DFT results

vdW-DF-C09 gives a neutral zirconium-on-hafnium antisite defect (8-fold site) in hafnium titanium zirconium oxide (Hf2TiZrO8) in I-4, tetragonal (supercell size: 48 atoms, reference: pure elements) (remark: doubtful: it includes the strain energy of another functional's geometry) a defect formation enthalpy ΔHf of 0.1 eV.

DFT-HSE06 predicts that hafnium zirconium gallium oxide (HfZr5Ga2O2) in Amm2, orthorhombic has a cell volume per atom of 17 A^3/atom.

DFT-PBEsol predicts that rubidium lithium cobalt chloride (Rb2LiCoCl6) in P-3m1, trigonal has a Hill shear modulus of 6.88 GPa, a Young's modulus (Voigt–Reuss–Hill average) of 17.63 GPa, a C11 of 31.60 GPa, a C12 of 9.35 GPa and a C13 of 1.58 GPa.

v2-sregTM gives CaSc4Ga5 in P4/mmm a theoretical band gap of 0.0 eV.

DFT (LDA) predicts that a (110) film of MnNi2Al3 (about 8 Å thick, with In for the outermost Al) has a net spin moment of 0.4 Bohr magnetons per atom.

DFT-HSE06 predicts that a (100) slab of La4RuIr intermetallic in Cmmm, orthorhombic (t_film = 4.7 Å) has a theoretical band gap of 0.0 eV.

PET-OMat-S (machine-learned potential) gives selenium incorporated on the antimony sublattice (next to 4 In) in In4AlAs3Sb2 in R3m, rhombohedral (on 1 of 8 sublattice sites) a ΔE_sub of -0.9 eV.

DFT-PBEsol predicts that zirconium incorporated on the hafnium sublattice in scandium hafnium boride (ScHf2B6) in P-31m, trigonal (on 1 of 12 sublattice sites) has a reflectivity at 589 nm of 44.48 %, a refractive index at a wavelength of 589 nm of 3.983, a k at 589 nm of 1.965, a refractive index at a wavelength of 193 nm of 1.933 and a k at 193 nm of 1.740.

DFT-r2SCAN predicts that carbon incorporated on the nitrogen sublattice in iron indium nitride (Fe7InN2) in Fm-3m, cubic (on 1 of 8 sublattice sites) has a unit-cell parameter a of 7.701 Å, an average bond length at the dopant site (6 nearest neighbors) of 1.927 Å and a relative variation of the volume per atom of 0.383 %.

DFT-HSE06 gives Hg2Zn3S4Se in I-4m2, tetragonal a theoretical widest gap in the density of states around EF of 1.630 eV and a theoretical energy separation between the highest filled and lowest empty states of 1.630 eV.

HISS gives Ga substituting for Zn (site 2 of 4) in Mg3AuZn8 in R3m (12.5% Ga) a density of electronic states g(E) within roughly 0.4 eV on either side of the Fermi level of 0.193 states/eV per atom.

HISS gives the (001) surface of scheelite-type ScVO4 in I41/a (10.6 Å film) a conduction band minimum below the vacuum level of 4.8 eV.

DFT-r2SCAN predicts that a neutral missing aluminum atom (site 1 of 2) in hafnium tantalum aluminum carbide (Hf4Ta2Al3C3) in C2/c, monoclinic (supercell size: 24 atoms, reference: pure elements) has a defect formation enthalpy ΔHf of 3.2 eV.

DFT (LDA) gives lead incorporated on the indium sublattice (next to 3 As and 1 Sb) in In3GaAsSb3 in R3m, rhombohedral (on 1 of 12 sublattice sites) (remark: doubtful: it includes the strain energy of another functional's geometry) a ΔE_sub of 0.8 eV.

SOGGA gives a (001) slab of Rh5Pt2 intermetallic in I4/mmm, tetragonal (t_film = 13.4 Å) a work function φ of 5.6 eV.

DFT-PBEsol gives hafnium incorporated on the titanium sublattice (site 2 of 2) in Ti3C2N in C2/m, monoclinic (on 1 of 15 sublattice sites) a ΔE_sub of 0.3 eV.

BEEF-vdW gives lutetium incorporated on the barium sublattice in barium copper oxide (BaCu3O4) in Cmmm, orthorhombic (on 1 of 4 sublattice sites) (remark: doubtful: the moment doesn't fit the electron count, so bands are partly filled on this k-mesh) a theoretical energy separation between the highest filled and lowest empty states of 0.000 eV.

r²SCAN+D3(BJ)-ATM predicts that Cu2HfSe3 in P21/m has a theoretical direct gap Eg,dir of 0.603 eV.

DFT-HSE06 gives Sn substituting for Ta (site 1 of 2) in HfTa2MoC4 in I-4m2 (6.25% Sn) a density of electronic states g(E) within roughly 0.4 eV on either side of the Fermi level of 0.272 states/eV per atom.

DFT-PBEsol predicts that a (110) slab of lanthanum gold arsenide (La3Au2As4) in C2/m, monoclinic (t_film = 7.9 Å) has a surface energy σ of 0.9 J m⁻².

DFT-PBEsol gives the (100) surface of Cd4HgSeTe4 in Imm2 (9.1 Å film) a conduction band minimum below the vacuum level of 4.1 eV.

DFT (LDA) predicts that molybdenum vanadium telluride (Mo3VTe8) in P-6m2, hexagonal (remark: doubtful: the moment doesn't fit the electron count, so bands are partly filled on this k-mesh) has a max. atomic spin moment ms of 1.180 Bohr magnetons.

SOGGA predicts that ScTiRu6B in F-43m has a density of electronic states g(E) within roughly 0.4 eV on either side of the Fermi level of 1.188 states/eV per atom and an enthalpy of mixing ΔH_mix from the Fm-3m end members Sc2Ru6B and Ti2Ru6B of 8.177 meV atom⁻¹.

DFT-r2SCAN gives a (001) film of MnAl2Ge (about 8 Å thick (on the ordered crystal's own axes)) (remark: doubtful) a work function φ of 3.4 eV.